With hybrid DFT (HSE06), we obtain for In5Ga2P5As2 (space group No. 160) (biaxially strained by -0.75% in the (0001) plane) a strain normal to the (0001) plane of 0.402 %.